Calculated properties

We ran DFT-LDA on Ba2NF [R-3m] and found that its atomic volume is 21.6 Å³ per atom.